Calculated properties

We ran hybrid DFT (HSE06) on an O vacancy with added H near the interface of SiO2 on Si0.75Ge0.25(001) strained to Si (1.8 Å into the amorphous SiO2 from interface 1) (remark: one site in one model; its depth differs with its charge) and found that its total spin magnetization in charge state -1 is 0.00 Bohr magnetons, its closest-neighbor bond length of the H atom, to Si, charge state -1 is 1.462 Å and its intrinsic atomic orbital charge, H atom, q = -1 is -0.20 e. When GaSb:O (F-43m, N_O = 2.7×10²⁰ cm⁻³, 1.56% of Sb sites) (periodic array of neutral dopants, undoped r2SCAN+rVV10 lattice, site symmetry 3m, no SOC) is calculated with TASK on r2SCAN geometries (remark: not checked against measurements; another form is close in energy, and other methods may prefer it; one dopant per cell can't show mixed charge states), the no. of free carriers per dopant (host conduction or valence band) is 0.00. When the reaction Si-CH3 + H2S → Si-SH + CH4 of one molecule with one Si-CH3 bond in hydrogenated amorphous silicon carbide (SiC:H) with 42% H (modelled as Si40C44H60) (at one 1.88 Å bond picked as typical, with the attacked Si bonded to 4 C, and the leaving C to 3 H and 1 Si at angles of 106°, 108° and 120° to the bond) is calculated with r2SCAN+rVV10 (remark: this method missed its lab check on reaction energies; the glass is a bond-switching model), the reaction Gibbs energy including by-product desorption to the gas phase at 25 °C and 1 bar of each gas is -0.76 eV, the reaction Gibbs energy including by-product desorption to the gas phase at 400 °C and 1 bar of each gas is -0.72 eV and the reaction Gibbs energy including by-product desorption to the gas phase at 900 °C and 1 bar of each gas is -0.66 eV. We ran r2SCAN+rVV10 on Al- and H-doped o-ZrO$_{2}$ (Pca2₁), Al on 3.12% of cation sites and H on 1.56% of anion sites (σ = 0, one Zr$_{31}$AlO$_{63}$H SQS supercell, coherent polarization reversal with polar/spacer layer exchange) (remark: this method missed its lab check; real films switch at far lower fields) and found that its forward-switching intrinsic E$_{c}$, from the steepest gradient of the energy–polarization path is 9.9 MV/cm and its intrinsic E$_{c}$ from the steepest slope of the path (backward) is 7.4 MV/cm. We ran r2SCAN on HSE06 geometries on $\mathrm{Pd_{Ti}}$ in rutile TiO$_{2}$ (charge -1, spin 1/2, about D2h symmetry, nucleus: Ti with 6 O at 1.88 to 2.01 Å, 2.91 Å from the atom with the most spin, mean of 2 alike) (remark: hardly checked against measurements for such a metal; in a test radical the isotropic part was over 25% off the all-electron value) and found that its ⁴⁷Ti isotropic hyperfine coupling constant is 0.55 MHz and its ⁴⁷Ti anisotropic hyperfine coupling b (A∥ = a + 2b) is 0.37 MHz. We ran rev-vdW-DF2 on the reaction Ti(CH3NCH2)(N(CH3)2)2(Cp)* → Ti(N(CH3)2)2(Cp)* + CH3NCH2* on Si-terminated TiSi(210) (axes b < c < a) (remark: this method missed its lab check; the barrier may be too low, as DFT didn't follow the whole path) and found that its forward activation barrier from the adsorbed reactant is 0.17 eV. When diffusion of the pair of substitutional Al and a vacancy on Si sites along the (103)[010] symmetric tilt grain boundary in C11b WSi2 is calculated with DFT-PBEsol (remark: not checked against measurements), the migration barrier along [010] is 1.58 eV, the migration barrier along [-301] is 2.31 eV, the lowest-direction migration energy relative to bulk is 0.92 eV and the migration barrier in the easiest direction minus the bulk's, plus the segregation energy is -0.44 eV. We ran r2SCAN-D4/SMD//B3LYP-D4 on aqueous OH⁻ etching of the Si–Si bond in SiF$_{3}$-SiH$_{2}$PH$_{2}$, a cluster model of P-doped Si (3 additional explicit H₂O, etchant at 1 mol L⁻¹, associative reaction path) (remark: this method missed its lab check; no saddle was found, so a constrained structure stands in for it) and found that its Gibbs energy of activation for TS1 measured from the separated reactants (Si-O formation and H transfer, 25 °C) is 36.3 kJ mol⁻¹.